* V-Co-Al compound VCo2Al in Fm-3m, (110) face, t_film = 6.0 Å: WC net spin moment 0.02 Bohr magnetons per atom